First-principles data

Within transition-state theory on r2SCAN+rVV10, a single Cu adatom on Cu(100) with Pb in a quarter of its top layer (remark: not checked against measurements; the adatom is metastable, as it's lower once it enters or rearranges the surface; the added element's arrangement is assumed) is found to have a k_hop per path along the easiest direction (T = 25 °C) of 71000 s⁻¹, a k_hop per path along the easiest direction (T = 100 °C) of 2.5e+06 s⁻¹, a k_hop per path along the easiest direction (T = 250 °C) of 1.5e+08 s⁻¹ and a k_hop per path along the easiest direction (T = 400 °C) of 1.4e+09 s⁻¹.

Within HSE06 ΔSCF on r2SCAN+rVV10 geometries, a C atom (in a molecule with no bond to the surface; bonded to 3 H and Si; one of 3 alike) of intact adsorbed SiMe3(OMe) on α-cristobalite SiO2(101) surface with 4.9 single silanol groups per nm² (coverage 0.61 per nm²) (remark: not checked against measurements) is found to have a core-level C 1s binding-energy shift (relative to C bonded to 3 H and Si in gaseous SiMe3(OMe)) of -0.06 eV.

Within DFT (r2SCAN), a Ga atom (bonded to 5 O; 3.64 Å from the defect) at an O vacancy (charge +2; the missing O was bonded to 2 In and 2 Zn; nearest metals Zn at 1.6 Å, Zn at 1.9 Å, In at 2.5 Å, In at 2.6 Å and Ga at 3.0 Å) in amorphous InGaZnO4 (cooled at 270 K/ps) (remark: not checked against measurements; a learned potential made the glass; includes a lasting rearrangement of the glass; without the cell's charged background, about 0.2 eV higher per unit of positive charge; with the core hole its sign may differ) is found to have an initial-state Ga 1s binding energy relative to the average for gallium in the defect-free film of 0.20 eV and a change in the atom's initial-state Ga 1s binding energy on introducing the defect of 0.32 eV.

Zn(C2H5)2F* + MoOF3* → MoO(C2H5)F3* + Zn(C2H5)F* on Mo(110) was studied in harmonic transition-state theory on optB88-vdW//rev-vdW-DF2 (remark: the same calculation in rev-vdW-DF2 missed its lab check on barriers; the barrier may be far too high, as the path may not begin at the reactant's lowest pose; only an estimate, as no saddle converged), where its base-10 logarithm of the per-site reverse rate constant in s⁻¹ at 300 °C and unit coverages equals 3.4.

Within HSE06 on r2SCAN geometries, an O atom (bonded to 3 In and 1 Zn; 2.76 Å from the defect) at an O vacancy (charge 0; the missing O was bonded to 1 In and 3 Zn; nearest metals In at 1.7 Å, Zn at 2.0 Å, Zn at 2.3 Å, Zn at 2.5 Å and Zn at 3.4 Å) in amorphous In-Ga-Zn oxide (In:Ga:Zn = 3:1:2) (remark: such values missed their lab check; a learned potential made the glass; it may ionize in a larger cell) is found to have a C_Q(¹⁷O) of -3.31 MHz.

The reaction Ru(EtCp)2 → C14H17Ru* + H* (by C-H scission; Ru(EtCp)2 = bis(ethylcyclopentadienyl)ruthenium) at a full inhibitor layer of benzaldehyde (bound by benzaldehyde → C7H5O* + ½ H2; 2.5 per nm²) on Ru (0001), bare (1.57 nm² cell, gas at 10 Pa) was studied in transition-state theory on rev-vdW-DF2//r2SCAN+rVV10 (remark: not checked against measurements; the inhibitors move aside, over an unknown barrier; with estimated vibrations), where its Arrhenius activation energy of the surface reaction starting from the adsorbed state at 250 °C equals 1.82 eV, its log10[k(250 °C)/s⁻¹] for the adsorbed precursor state reacting equals -4.7, its log10 of the rate constant of the reverse reaction in s⁻¹ at 250 °C equals 11.3 and its log10 of the reaction probability at 250 °C equals -15.4.

Within RPBE on r2SCAN+rVV10 geometries, single-atom Y on a suspended graphene sheet with a 4N-substituted divacancy rim (remark: the same calculation in r2SCAN+rVV10 missed its lab check) is found to have a −ΔE_ads at the most stable site, relative to the free atom of 7.26 eV, an energy of the transition state for crossing the sheet, with the free atom as zero of -5.00 eV, a ΔE at the most stable site, relative to an adatom on the defect-free sheet of -6.31 eV and an energy of the penetration transition state referenced to the adatom on the pristine sheet of -4.05 eV.

Within r2SCAN+rVV10, HfI4 adsorbed on hydroxylated monoclinic HfO2(-111), with 2.3 terminal OH and 2.3 bridging OH per nm² (coverage 0.76 per nm², intact) (remark: at best metastable, as a reacted form is lower in r2SCAN+rVV10; a bond of the surface opens) is found to have a net Bader charge of the adsorbate of -0.08 e and a change in vacuum level on adsorption of 0.38 eV.